DFT results

At the RPBE//rev-vdW-DF2 level, the reaction AlH(N(CH3)2)* → Al(N(CH3)2)* + H* on Al-terminated θ-CuAl2(001) shows a barrier height from the adsorbed reactant to the transition state of 0.90 eV.
At the optB88-vdW//rev-vdW-DF2 level, the elementary step cyclo[CH(SiH)CHCHCHCH]* → C5H5* + SiH* on C49-TiSi2(021) (Si termination, cell axes a < c < b) (remark: the same calculation in rev-vdW-DF2 missed its lab check) shows a barrier height from the adsorbed reactant to the transition state of 0.58 eV.
According to r²SCAN+rVV10//rev-vdW-DF2, scission of a ring bond in cyclo[C(CH3)(O)CHCHCHCH]*, yielding CH3C(O)CHCHCHCH*, on Ir(211) (remark: the same calculation in rev-vdW-DF2 missed its lab check) has a barrier height from the adsorbed reactant to the transition state of 1.14 eV.
At the rev-vdW-DF2 level, the decomposition of surface-bound CHCO to surface-bound CHC and oxygen adatom on Mo(110) (remark: this method missed its lab check) shows a barrier height from the adsorbed reactant to the transition state of 0.73 eV.
According to rev-vdW-DF2, splitting of chemisorbed AlF3 into adsorbed AlF2 and a fluorine adatom on Al-terminated Al3Ti(110) (remark: this method missed its lab check) has a barrier height from the adsorbed reactant to the transition state of 0.67 eV and a TS energy vs. gas-phase reactant of -1.47 eV.
At the rev-vdW-DF2 level, splitting of chemisorbed SiF2CH3 into adsorbed SiFCH3 and a fluorine adatom on Si-terminated NbSi2(10-12) (remark: this method missed its lab check) shows a barrier height from the adsorbed reactant to the transition state of 0.39 eV.
At the r²SCAN+rVV10//rev-vdW-DF2 level, the reaction C6H6* → cyclo[CCHCHCHCHCH]* + H* on Si-terminated tetragonal WSi2(112) (remark: the same calculation in rev-vdW-DF2 missed its lab check) shows a barrier height from the adsorbed reactant to the transition state of 1.44 eV and a TS energy vs. gas-phase reactant of 0.33 eV.
At the rev-vdW-DF2 level, the reaction Rh(EtCp)(cod)* → Rh(cyclo[CCH2CH2CHCHCH2CH2CH])(EtCp)* + H* on Rh(211) (cod: 1,5-cyclooctadiene) (remark: this method missed its lab check) shows a barrier height from the adsorbed reactant to the transition state of 0.47 eV and a TS energy vs. gas-phase reactant of -2.77 eV.
At the rev-vdW-DF2 level, splitting of chemisorbed Al(CH3)ClF into adsorbed Al(CH3)F and a chlorine adatom on Al-terminated RuAl(100) (remark: this method missed its lab check) shows a barrier height from the adsorbed reactant to the transition state of 0.59 eV and a TS energy vs. gas-phase reactant of -1.73 eV.
At the rev-vdW-DF2 level, the reaction CH2CCHCCH* → CH2CCHCC* + H* on Al/Ni-terminated NiAl(110) (remark: this method missed its lab check) shows a barrier height from the adsorbed reactant to the transition state of 0.92 eV and a TS energy vs. gas-phase reactant of -2.04 eV.
According to rev-vdW-DF2, *Ni(CH2CHCH2)2 → *Ni(CH2CHCH2) + *CH2CHCH2 on the Si-terminated (111) facet of NiSi2 (remark: this method missed its lab check) has a barrier height from the adsorbed reactant to the transition state of 0.17 eV and a TS energy vs. gas-phase reactant of -2.73 eV.
According to r²SCAN+rVV10//rev-vdW-DF2, splitting of chemisorbed SiHCH3 into adsorbed SiCH3 and a hydrogen adatom on Si-terminated CoSi2(111) (remark: the same calculation in rev-vdW-DF2 missed its lab check; the barrier may be too low, as DFT didn't follow the whole path) has a barrier height from the adsorbed reactant to the transition state of 0.82 eV.